Simulation summary

formula  symmetry  theory  result  observed
O6Pt3Zn  Cmmm, #65  HSE06  calculated band gap 1.2 eV  -
ZrF4  C2/c  r2SCAN  formation energy -4.0 eV/atom  formation enthalpy = -1911.3 kJ/mol, or -3.9619 eV/atom (monoclinic, 298 K)